{"compound": "amorphous In-Ga-Zn-O (In:Ga:Zn = 4:1:1)", "system": "O atom (bonded to 3 In and 1 Zn at 1.94 to 2.20 Å), quenched sample no. 7, free of defects", "method": "r2SCAN with semicore states", "remark": "such values missed their lab check; a learned potential made the glass", "quadrupole coupling C_Q of ¹⁷O [MHz]": -2.77}